First-principles data

DD-PBE0 on HSE06 geometries run on zincblende boron nitride, V_N–S_N complex, charge +1, spin 1/2, about Cs symmetry, nucleus: B with 4 N at 1.55 to 1.57 Å, 2.45 Å from the atom with the most spin, mean of 2 alike (remark: a lower, rearranged state exists) finished: a_iso(¹¹B) = 8.28 MHz, b(¹¹B) (A∥ = a + 2b) = 1.04 MHz, boron-11 quadrupole coupling constant (QCC) = 0.26 MHz, Voronoi atomic spin population ρ = 0.009 electrons